formula & case & functional & remark & barrier height measured from the adsorbed state [eV] \\
\hline
amorphous SiO2 with 4.1 OH per nm² & reaction O-H* + Hf(OiPr)4 → O-Hf(OiPr)3* + iPrOH (Hf(OiPr)4 = tetraisopropoxohafnium) at a full inhibitor layer of bis(dimethylamino)dimethylsilane (bound by SiMe2(NMe2)2 + H* → SiC4H12N* + C2H7N; 2.1 per nm²), less one molecule per cell,, 1.45 nm² cell & r²SCAN+rVV10 & not checked against measurements; an unconfirmed saddle; crowded by its periodic images; one patch of a glass that a learned potential made; the reference layer relaxed to a lower form; the slab has a lower form & 0.15 \\